DFT results

Sc6AsN5 (P31m), (0001) biaxial strain, ε = -0.5% by r²SCAN => volume per atom 16 A^3/atom
Ru4SiGe (Pmn21) by r²SCAN => volume per atom 13 A^3/atom
Ta4Nb5 (P-3m1) by GGA-PBEsol => volume per atom 18 A^3/atom
Pd2Al (C2/m) by HSE => volume per atom 14 A^3/atom
NbMo7 (P4/mmm), P = 5 GPa by GGA-PBEsol => volume per atom 15 A^3/atom
Mg2ZnTe3 (Immm) by r2SCAN+rVV10 => volume per atom 25 A^3/atom
AuCdSb (P213) by BEEF-vdW => volume per atom 26 A^3/atom
Nb4Co3Ni3Cu2 (Pm) by PET-OMat-S (machine-learned potential) => volume per atom 13 A^3/atom